Computed values

According to transition-state theory on ωB97M-V//r²SCAN+rVV10, the reaction N-H* + Hf(OtBu)4 → N-Hf(OtBu)3* + tBuOH (Hf(OtBu)4 = tetrakis(tert-butoxo)hafnium) at a full inhibitor layer of acetic acid (bound by AcOH + NH2* → C2H3O2* + NH3; 4.3 per nm²) on NH$_{2}$/NH-terminated amorphous Si$_{3}$N$_{4}$ (4.3 NH$_{2}$/nm², 4.3 NH/nm²) (A = 1.16 nm², P = 10 Pa) (remark: not checked against measurements; from a constrained structure, not a true saddle; its edge-sharing tetrahedra may be unusually reactive; one patch of a glass that a learned potential made; the slab has a lower form; with estimated vibrations) has a log10 γ (γ = reaction probability per collision) at 250 °C of -22.5. At the r2SCAN meta-GGA level, an O atom (bonded to 1 In and 2 Ga; 2.67 Å from the defect) at an O vacancy holding two H (charge +2; as one H on metal and a hydroxyl; the missing O was bonded to 1 In and 2 Ga; nearest metals Ga at 1.8 Å, Ga at 1.9 Å, In at 2.4 Å, Ga at 3.4 Å and In at 3.8 Å) in amorphous ternary oxide containing indium and gallium in a mole ratio of 1 to 1 (remark: such values missed their lab check; a learned potential made the glass) shows an electric quadrupole coupling constant C_Q of the O-17 nucleus of 5.96 MHz and an electric field gradient asymmetry parameter of 0.28.